Simulation summary

rev-vdW-DF2 predicts that the band of the antisymmetric Hf-Cl stretch of Cl bonded to Hf (one mode per cell) at the reacting site after the step O-H* + HfCl4 → O-HfCl3* + HCl on Si(100)-(2×1) surface made up of H–Si–Si–OH dimers with all OH groups on one side of the row (cell area 1.2 nm²) (remark: not checked against measurements; the product may have lower forms; less sure, as it couples to atoms that were held) has an absolute IR intensity A per cell (E-field perpendicular to the surface) of 5.1 km/mol.